First-principles data

HSE06 hybrid DFT gives Cr2Tl3Cl9 (space group P6_3/mmc) a computed energy band gap of 3.6 eV.

HSE06 hybrid DFT gives Bi2Y4S9 (space group P-3c1) a computed energy band gap of 2.9 eV.

r2SCAN meta-GGA gives Pd6Bi4O19 (space group I23) a computed energy band gap of 0.0 eV.

HSE06 hybrid DFT predicts that ZnNaCsS2 (space group C2/c) has a computed energy band gap of 3.7 eV.